First-principles data

| Compound | Space group | System | Theory | Remark | Result |
|---|---|---|---|---|---|
| solid Al(CNtBu)(tBu)3 | - | molecular solid crystallizing in P21/c, primitive cell containing 8 formula units | rev-vdW-DF2 | this method missed its lab check on differences between like compounds; this functional's sublimation energies depend on the pseudopotentials | magnitude of the static lattice energy (vibrations neglected) 117.4 kJ mol⁻¹; heat of sublimation at 298 K (approximated as static energy − 2RT) 112.4 kJ mol⁻¹; static sublimation energy without molecular relaxation 120.0 kJ mol⁻¹; molecular relaxation energy (gas-phase minimum minus isolated molecule at its crystal geometry) -2.7 kJ mol⁻¹ |
| elementary step Ta(CH3O)4(NH)(ad) → Ta(CH3O)3(NH)(ad) + CH3O(ad) on ε-TaN(10-11) terminated by N atoms | - | - | optB88-vdW//rev-vdW-DF2 | this method puts whole depositions too far uphill | reaction energy relative to isolated adsorbed species, without coadsorbate interactions -1.15 eV |
| antipolar orthorhombic (Pbca) HfO2 with Gd on 6.25% of the cation sites and compensating vacancies on 1.56% of the O sites | - | clamped to the polar phase's (111) plane at +1% biaxial strain, in its own lowest orientation, one quasi-random Hf30Gd2O63 cell | DFT (LDA) | not checked against measurements; 4f levels left out | calculated E_gap (counting any defect levels) 3.96 eV |
| α-quartz SiO2 | P3221 | substitutional Os on the Si site (OsSi), charge +2, spin 1, about C2 symmetry, nucleus: O with 2 Si at 1.58 to 1.63 Å, 4.1 Å from the atom with the most spin, mean of 2 alike | hybrid DFT (HSE06) | the ground state is unsure | ¹⁷O A_iso -0.84 MHz; ¹⁷O dipolar hyperfine coupling T (A∥ = a_iso + 2T) -0.45 MHz; nuclear quadrupole coupling constant of ¹⁷O -5.23 MHz; quadrupole asymmetry parameter 0.15; net unpaired spin inside the atomic Voronoi polyhedron 0.003 electrons; p contribution to the site's PAW-sphere spin magnetisation 0.003 electrons |
| Si(111), with one F on each top Si atom, after adsorbing 6.9 F per nm² | - | reaction HF(g) → F(surface) + 1/2 H2(g), 1.15 nm² cell | rev-vdW-DF2//r2SCAN+rVV10 | r2SCAN+rVV10 missed its lab check on metals; a rebuilt layer, which a real surface needn't reach | mean reaction energy between zero coverage and this coverage -1.02 eV |
| α-Al2O3 | R-3c | C–H complex (C_O–H_i), total magnetic moment 1 μB for q = +2 and 0 μB for q = +1, metastable configuration at q = +2 | DFT (r2SCAN) | one charge is never the lowest (negative U); such energies were too low in their lab check | photon energy of vertical emission on electron capture at charge +2, if radiative 4.02 eV; optical ionization energy (vertical) for hole detrapping from charge +2 3.13 eV |
| two-HF pathway for Si–N cleavage in the Si(CH2SiH3)(OH)2-NHSiH3 model of SiCN in aqueous solution | - | explicit solvation by 3 extra waters, 1 molar etchant in preassociated form, associative channel | ωB97M-V/SMD//B3LYP-D4 | this method missed its lab check; ωB97M-V's Si-N barriers are far below those from measured etch rates | Gibbs free energy of activation ΔG‡ at 25 °C for the greatest climb from the reactants or any previously reached minimum 40.6 kJ mol⁻¹; decadic logarithm of the Eyring–Polanyi rate per bond in s⁻¹ at 25 °C with the pre-formed etchant complex at 1 mol dm⁻³ 5.7 |
| bare a-HfO2 surface | - | surface Hf atom (bonded to 5 O, and to Cl of the adsorbate; 1.7 Å below the adsorbate-free surface's top heavy atom) beside reacted HfCl4 (split into Cl3Hf (on Hf and O) and Cl (on Hf)), adsorption density 0.84 nm⁻² | PBEsol ΔSCF on r2SCAN+rVV10 geometries | its lab check passed, but had no case like this; one small patch, and a learned potential made the glass; its calibration, in a metal, may not carry over; other products may be lower; less sure for a transition metal in a compound | Hf 4f7/2 binding energy (referenced to the vacuum level of the adsorbate-free surface, calibrated to one measured line) 21.68 eV |
| zinc-blende CdTe | F-43m | H on Te's site | hybrid DFT (HSE06) | - | dNN(H–Cd) at q = +1 1.97 angstrom; hydrogen displacement from the lattice site in the +1 charge state 1.01 angstrom; dNN(H–Cd) at q = -1 1.89 angstrom; hydrogen displacement from the lattice site in the -1 charge state 1.48 angstrom |
| amorphous In-Ga-Zn-O (In:Ga:Zn = 3:1:2) | - | O atom (bonded to 1 In, 2 Ga and 1 Zn; 3.70 Å from the defect) at interstitial H (charge -1; as a hydroxyl; nearest metals Ga at 2.4 Å, Ga at 2.5 Å, In at 2.6 Å, In at 2.7 Å and Zn at 3.2 Å) | DFT (r2SCAN) | not checked against measurements; a learned potential made the glass; it may ionize in a larger cell; metals trap two of the electrons, and in HSE06 such forms are almost never as stable as charge +1; without the cell's charged background, about 0.2 eV higher per unit of positive charge; with the core hole its sign may differ | ΔEB(O 1s, initial state) with respect to the pristine-film O average 0.02 eV; O 1s binding energy shift without final-state effects, relative to the same atom in the absence of the defect -0.01 eV |
| single Mn adatom on a WS2 monolayer | - | not reacted with the substrate | rev-vdW-DF2 | the same calculation in r2SCAN+rVV10 missed its lab check | atomic binding energy to the surface, referenced to the atom in vacuum (positive if bound) 0.73 eV |
| monoclinic ZrO2 | P21/c | C on O's site next to N on O's site, charge +2, spin 1/2, on the O site with 3 Zr at a mean 2.09 Å and the O site with 3 Zr at a mean 2.09 Å, about C1 symmetry, nucleus: Zr with 5 O at 2.06 to 2.18 Å, 1 N at 2.28 Å and 1 C at 2.29 Å, 2.29 Å from the atom with the most spin | r2SCAN on HSE06 geometries | - | net unpaired spin inside the atomic Voronoi polyhedron 0.174 electrons |
| TiSi2 | Fddd | randomly placed Al atoms on Si sites, 2.9 per 100 lattice sites, or 4% of the Si sites | DFT-PBEsol | - | typical nearest-neighbor distance d(Al–Al) 4.81 angstrom; typical nearest-neighbor distance from Al to Ti 2.60 angstrom; typical nearest-neighbor distance from Al to Si 2.55 angstrom; typical nearest-neighbor distance d(Ti–Ti) 3.15 angstrom; typical nearest-neighbor distance from Ti to Si 2.54 angstrom; typical nearest-neighbor distance d(Si–Si) 2.52 angstrom |
| O vacancy decorated with 2 F atoms in the interfacial region of orthorhombic Hf0.5Zr0.5O2(100) on amorphous SiO2 | - | 5.7 Å deep in a-SiO2, measured from interface 1 | HISS | one site in one model; includes a wider rearrangement of the stack; not checked against measurements | binding energy (positive if bound) relative to 2 free F atoms (Fermi level at the VBM of orthorhombic Hf0.5Zr0.5O2) 4.01 eV; binding energy (positive if bound) relative to 2 free F atoms (Fermi level at mid-gap of orthorhombic Hf0.5Zr0.5O2) 10.46 eV |
| hexagonal La2O3 | - | substitutional Cu on the La site (CuLa), charge +1, spin 1/2, about C1 symmetry, nucleus: La with 7 O at 2.33 to 2.81 Å, 2.81 Å from the atom with the most spin | PBEsol on HSE06 geometries | a lower, rearranged state exists | net unpaired spin inside the atomic Voronoi polyhedron -0.005 electrons |
| the gas-phase abstraction Rh(Me-amd)(CO)2 + Br → Rh(CH3NC(CH3)NCH2)(CO)2 + HBr | - | Me-amd: N,N'-dimethylacetamidinate | PBE0-D3(BJ)//ωB97X-D3(BJ) | the same calculation in ωB97M-V missed its lab check on transition metals' reaction enthalpies | enthalpy change of the reaction at 298 K -14.0 kJ mol⁻¹ |
| inward diffusive transport of F at the mixed Ni–Si termination of NiSi(010) | - | axes b < a < c, 1.7 F atoms/nm², from its most stable site on the surface to that up to 2.15 Å deep | BEEF-vdW + harmonic transition-state theory on rescaled rev-vdW-DF2 geometries and vibrations | not checked against measurements; rough, as the saddle is mainly a motion of other atoms; the saddle leads to a state with a displaced host atom | base-10 logarithm of the rate constant in s⁻¹ at 200 °C -29.6; base-10 logarithm of the rate constant in s⁻¹ at 300 °C -22.2; base-10 logarithm of the rate constant in s⁻¹ at 400 °C -16.9 |
| Si vacancy near the interface of nitrided SiO2 on the polar faces of 4H-SiC | - | 3.8 Å into the 4H-SiC from interface 2, the C face, (000-1), of 4H-SiC against nitrided SiO2, at a site bonded to 4 C | hybrid DFT (HSE06) | one site in one model; the defect moves or rebonds away from this site; its rebonding leaves an atom further out short of a bond | net spin magnetic moment in charge state +2 0.00 μB; d(C–C), shortest across the vacancy in the +2 charge state 1.52 angstrom |
| reaction Rh(CH2CHCH2)(CO)2* → Rh(CH2CHCH)(CO)2* + H* on Si-terminated MnP-type RhSi(011) (axes b < a < c) precovered with 12.6 Si per nm² | - | surface cell area 1.58 nm² | r2SCAN+rVV10//rev-vdW-DF2 | the same calculation in rev-vdW-DF2 missed its lab check on clean surfaces' barriers; the surface itself rearranges; the search may have missed a lower arrangement of the layer; it binds differently on the clean surface | ΔETS relative to the clean surface (gas-phase reference for both) 0.70 eV |
| amorphous Si3N4 slab bearing 4.3 NH2 and 4.3 NH per square nanometer of surface | - | band of the Hf-N stretch of N bonded to two C and Hf (mixed with the torsion of CH3 bonded to N; one mode per cell) at the reacting site after the step N-H* + Hf(NMe2)4 → N-Hf(NMe2)3* + HNMe2, cell area 1.2 nm² | r2SCAN+rVV10 | one small patch, and a learned potential made the glass; the product may have lower forms; less sure, as it couples to atoms that were held | weight of the assigned motion in the band 41 % |
| 4H-SiC | P63mc | Sc on Si's site next to interstitial C, on the quasi-cubic site of Si, net spin 0 μB at charge +1 and 1 μB at charge 0 | DFT (r2SCAN) | such energies were too low in their lab check | photon energy of vertical emission on electron capture at charge +1, if radiative 0.76 eV; vertical optical ionization energy, electron to the conduction band, initial charge state 0 2.04 eV; vertical photoluminescence energy for hole capture at charge 0 0.56 eV; optical ionization energy (vertical) for hole detrapping from charge +1 1.85 eV |
| O vacancy near the HfO2-on-Si(001) interface after F addition to the defect | - | d = 1.1 Å from interface 1 (upper Si(001)/a-HfO2 interface) into amorphous HfO2 | DFT (r2SCAN) | one site in one model; includes a wider rearrangement of the stack; the same calculation in HSE06 missed its lab check | (+1/-1) charge transition level above the Si VBM 0.72 eV |
| the aqueous cleavage of the Ge-Si bond of Ge(OH)F2-SiH3 (a cluster model of SiGe) by water | - | 3 further explicit waters, in pure water, associative path | PBE0-D3(BJ)/SMD//B3LYP-D4 | this method missed its lab check; ωB97M-V's barriers for Ge and SiGe are far above those from measured etch rates | Gibbs free energy of activation ΔG‡ at 25 °C for the greatest climb from the reactants or any previously reached minimum 185.8 kJ mol⁻¹; common logarithm of the transition-state theory (TST) rate per bond per second in pure water at 25 °C -19.8 |
| amorphous indium gallium oxide with an atomic In:Ga ratio of 2:1 | - | O atom (bonded to 3 In; 2.76 Å from the defect) (the higher in coupling of 2 such) at an O vacancy holding one H (charge +1; as H on metal; the missing O was bonded to 2 In and 1 Ga; nearest metals Ga at 1.9 Å, In at 2.1 Å, In at 2.2 Å, In at 3.4 Å and In at 3.6 Å) | LAK on r2SCAN geometries | such values missed their lab check; a learned potential made the glass | C_Q (e²qQ/h) of ¹⁷O 3.28 MHz |